DFT results

## cubic TaCo$_{2}$ (Fd-3m), Re-on-Co substitution, 1 in 16
DFT (r2SCAN) results
remark: doubtful
net spin moment of the cell: 22.53 μB

## hexagonal ZrNbRuC (P-6m2), W-on-Nb substitution, 1 in 8
hybrid DFT (HSE06) results
substitution energy: 1.02 eV

## Rh2Al5 (P63/mmc), Ag substituting for Rh (9-fold site), 1 in 8
AM05 results
density of states within about 0.4 eV of the Fermi level: 0.253 states/eV per atom

## monoclinic K$_{2}$MgGeS$_{4}$ (C2), In-on-Ge substitution, 1 in 4
DFT (PBEsol) results
remark: doubtful: the moment doesn't fit the electron count, so bands are partly filled on this k-mesh
net spin moment of the cell: 0.763 μB
largest spin moment on one atom: 0.090 μB

## K2VBr6 (C2/m), (110) surface, 11.7 Å film
vdW-DF2 results
ionization potential: 5.94 eV

## monoclinic ZrVO$_{4}$ (P2/c), neutral Zr vacancy defect, 24-atom cell
DFT (PBEsol) results
density of states within about 0.4 eV of the Fermi level: 0.000 states/eV per atom
net spin moment of the cell: 0.000 μB
largest spin moment on one atom: 0.000 μB

## trigonal Ag$_{2}$Cr$_{2}$TiSe$_{6}$ (P-31m), (10-10) surface plane, 16.3 Å film
HSEsol results
largest spin moment on one atom: 3.174 μB

## Ba2IrMnO6 (Fm-3m)
hybrid DFT (HSE06) results
density of states within about 0.4 eV of the Fermi level: 0.278 states/eV per atom
spin polarisation near the Fermi level: -28.95 %
largest spin moment on one atom: 3.815 μB

## In2AlAs3 (C2), (100) surface, 18.9 Å film
r2SCAN+D3(BJ) results
theoretical band gap: 1.23 eV

## Ti2TaRh3 (P4/mmm), (110) surface, 4.1 Å film
DFT (r2SCAN) results
mean distance to the nearest neighbour: 2.576 Å
distance between the film's outermost nuclei: 2.198 Å
shortest distance between two atoms: 2.529 Å

## hexagonal Au$_{3}$Ag$_{3}$Al$_{2}$ (P-62m), (10-10) surface plane, 12.5 Å film
DFT (PBEsol) results
mean distance to the nearest neighbour: 2.690 Å
distance between the film's outermost nuclei: 10.99 Å
shortest distance between two atoms: 2.571 Å

## hexagonal Zr$_{3}$Nb$_{2}$Sn$_{3}$ (P6$_{3}$/mcm), In-on-Sn substitution, 1 in 12
DFT (PBEsol) results
density of states within about 0.4 eV of the Fermi level: 0.686 states/eV per atom

## hexagonal MgPd$_{2}$Ga (P6$_{3}$/mmc), Sn-on-Ga substitution, 1 in 8
DFT (r2SCAN) results
substitution energy: 0.39 eV

## trigonal CaH$_{2}$CdO$_{2}$Cl$_{2}$ (P3m1), neutral H vacancy defect (site 2 of 2), 32-atom cell
sX-LDA results
theoretical widest gap near the Fermi level: 3.791 eV
theoretical gap between filled and empty levels: 3.791 eV
net spin moment of the cell: 1 μB
largest spin moment on one atom: 0.894 μB

## trigonal SrRhO$_{6}$I (P312), neutral F interstitial, 27-atom cell, from the pure elements
DFT (r2SCAN) results
formation energy: -0.39 eV

## orthorhombic In$_{2}$PAs (Pca2$_{1}$), (100) surface plane, 3.6 Å film
r2SCAN+SOC results
electron affinity: 3.59 eV

## tetragonal Zr$_{8}$Au (I4/mmm), (001) surface plane, 6.3 Å film
HSEsol results
remark: doubtful: it includes the strain energy of another functional's geometry
surface energy: 1.66 J/m2

## tetragonal In$_{6}$AlGaAs$_{6}$P$_{2}$ (I4/mmm)
MS1 results
remark: doubtful: it includes the strain energy of another functional's geometry
energy of mixing from In3GaAs3P and In3AlAs3P in the P4/mmm structure: 0.962 meV/atom

## tetragonal MgLa$_{9}$Sn$_{2}$ (P4/mmm), neutral Mg antisite on the Sn site, 24-atom cell
DFT (r2SCAN) results
density of states within about 0.4 eV of the Fermi level: 1.229 states/eV per atom

## trigonal Sr$_{3}$Ta$_{2}$TiO$_{9}$ (P-3m1)
HISS results
bulk modulus: 202 GPa

## trigonal MgHgZnSe$_{3}$ (P3m1), neutral F interstitial, 24-atom cell, from the pure elements
DFT (r2SCAN) results
formation energy: -2.76 eV

## Zr2MoCu (P4/mmm), (110) surface, 4.7 Å film
DFT (r2SCAN) results
density of states within about 0.2 eV of the Fermi level: 0.803 states/eV per atom

## monoclinic FeSbSe (P2$_{1}$/c), Co-on-Fe substitution, 1 in 12
DFT (r2SCAN) results
remark: doubtful
lattice constant a: 6.245 Å
lattice constant b: 6.122 Å
lattice constant c: 6.240 Å
change in volume per atom: 2.919 %

## rhombohedral RhPt$_{4}$ (R-3m), (10-11) surface plane, 4.8 Å film
DFT (PBEsol) results
work function: 5.75 eV

## rhombohedral Ag$_{2}$Al$_{3}$ (R-3m), neutral Xe interstitial, 35-atom cell
OFR2 results
density of states within about 0.4 eV of the Fermi level: 0.282 states/eV per atom

## rhombohedral Ag$_{2}$CuAl$_{2}$ (R-3m), (10-11) surface plane, 4.9 Å film
DFT (LDA) results
density of states within about 0.2 eV of the Fermi level: 0.460 states/eV per atom

## HCoO2 (R-3m), (10-10) surface, 6.6 Å film
DFT (PBEsol) results
surface energy: 2.31 J/m2

## tetragonal WMoPd$_{4}$ (P4/mmm), (101) surface plane, 10.6 Å film
DFT (r2SCAN) results
work function: 4.53 eV

## La$_{3}$ZnN, (11-20)-oriented slab, about 11 Å thick (on the ordered crystal's own axes)
HISS results
theoretical band gap: 0.00 eV

## rhombohedral Mg$_{2}$Cr$_{3}$GaS$_{8}$ (R-3m), neutral Mg vacancy defect, 28-atom cell, from the pure elements
DFT (PBEsol) results
remark: not the ground state
formation energy: 3.79 eV

## Mg3Zn4O7 (C2), neutral O vacancy (site 2 of 4), 28-atom cell, from the pure elements
BEEF-vdW results
remark: doubtful: it includes the strain energy of another functional's geometry
formation energy: 4.03 eV

## tetragonal LaRh$_{2}$P$_{2}$ (P4/nmm), (100) surface plane, 8.3 Å film
DFT (PBEsol) results
surface energy: 1.29 J/m2